First-principles data

When an O atom (bonded to 2 In, 1 Ga and 1 Zn; 3.08 Å from the defect) at an O vacancy holding two H (charge 0; as two H on metals; the missing O was bonded to 1 In, 1 Ga and 2 Zn; nearest metals Ga at 1.9 Å, Zn at 2.2 Å, In at 2.4 Å, Zn at 2.5 Å and Ga at 3.5 Å) in amorphous InGaZnO4 (cooled at 3 K/ps) is calculated with r²SCAN (remark: such values missed their lab check; a learned potential made the glass), the ¹⁷O quadrupolar coupling constant C_Q is -2.37 MHz and the electric field gradient asymmetry parameter is 0.74.